Computed values

TiAl2 (space group Cmmm), (010) surface, 18.1 Å film; LDA (remark: doubtful: it includes the strain energy of another functional's geometry); γ_surf 1.92 J m-2
MoIrCuAl₆(100) (space group I4mm), film 8.0 angstroms in thickness; PBE (remark: doubtful: it includes the strain energy of another functional's geometry); γ_surf 1.30 J m-2